formula, space group, system, theory, remark, result
Cu₃Sn (130) surface, Cmcm, "top layer a half-occupied layer of Sn, then Cu and, on the other side, top layer Cu, then a half-occupied layer of Sn and 2 Cu", r²SCAN, -, mean surface energy 1.02 J/m²; mean tensile surface stress averaged over directions 1.7 N/m
SrLaSbTe, R3m, self-trapped electron, r²SCAN+rVV10, no self-trapped carrier was found, trapping energy 0.00 eV